| crystal | space group | system | method | remark | result |
|---|---|---|---|---|---|
| monoclinic BaSi(PO4)2 | C2/m | mobile electrons | HSE06+SOC | - | peak relaxation-time-normalized power factor at 300 K 3.0 ×10¹⁰ W/(m K² s); peak relaxation-time-normalized power factor at 600 K 8.1 ×10¹⁰ W/(m K² s); peak relaxation-time-normalized power factor at 900 K 14 ×10¹⁰ W/(m K² s) |
| monoclinic SrAs3 | C2/m | - | r²SCAN+rVV10 | - | rms displacement of Sr along the a axis at 298 K 0.095 Å; r.m.s. amplitude of vibration of strontium parallel to the b axis at 298 K 0.115 Å; root mean square atomic displacement (Sr, ∥ c, 298 K) 0.112 Å; rms displacement of As along the a axis at 298 K 0.104 Å; r.m.s. amplitude of vibration of arsenic parallel to the b axis at 298 K 0.097 Å; root mean square atomic displacement (As, ∥ c, 298 K) 0.104 Å |
| trigonal LiRhS2 | P-3m1 | temperature: 600 K | r2SCAN meta-GGA | - | median speed of heat-carrying phonons along the lowest-κ direction 1.6 km s⁻¹; median τph (heat carriers, lowest-κ direction) 3.2 ps |
| hexagonal AuInS2 | P63/mmc | temperature: 600 K | r2SCAN meta-GGA | - | median group velocity of heat-carrying phonons along the direction of highest thermal conductivity 2.2 km s⁻¹; median lifetime of the phonons responsible for heat conduction along the easiest heat-flow direction 13 ps |
| monoclinic Nb2O3 | C2/c | temperature: 600 K | r2SCAN meta-GGA | - | median mean free path of heat carriers 32 nm; median speed of heat-carrying phonons 3.8 km s⁻¹; median relaxation time τ of the heat carriers 7.1 ps |
| monoclinic SrYScTe4 | P2/m | mobile electrons | r²SCAN+SOC | The undoped crystal's own electrons and holes change the coefficient by 10 μV/K or more up to 10¹⁸ per cm³ at 600 K and up to 10¹⁹ at 900 K, and the second set's often at heavier doping and lower temperature too. Those values hang on the gap, and on giving electrons and holes the same relaxation time. r2SCAN usually makes a gap too narrow. HSE06 gives these bands a gap of 0.73 eV | max. power factor/τ (Seebeck magnitude ≥ 100 μV/K, T = 300 K) 6.6 ×10¹⁰ W/(m K² s) |
| Ba4O3 | P-43m | - | r²SCAN+rVV10 and r²SCAN | - | Fröhlich α (electrons) 0.177; Eb (electron polaron) 6.2 meV; polaron effective mass m*p (electron) 0.36 m_e; Fröhlich α (holes) 0.173; h⁺ polaron binding energy 6.1 meV; polaron effective mass mp* (holes) 0.54 m_e |
| triclinic PrB2O4Cl | P-1 | - | r2SCAN meta-GGA | without LO-TO splitting | highest Γ-point phonon frequency 1474 cm-1 |